{"compound": "Hf4Si3Ge", "space_group": "Pm", "method": "PBEsol", "density of states within about 0.4 eV of the Fermi level [states/eV per atom]": 0.270, "shear modulus (Hill average) [GPa]": 95.85, "Young's modulus (Hill average) [GPa]": 238.4, "highest zone-centre vibration of the computed cell [cm⁻¹]": 411.0, "energy of mixing from HfSi and HfGe in the Pnma structure [meV/atom]": 4.394, "Poisson's ratio (Hill average)": 0.244}